Bi2TeSSe in Pm was studied in PBE+D3(BJ), where its orientationally averaged effective hole mass (harmonic average) equals 0.184 m_e and its mixing energy relative to Bi₂Te₂Se and Bi₂S₂Se in the P2/m structure equals 21.97 meV per atom.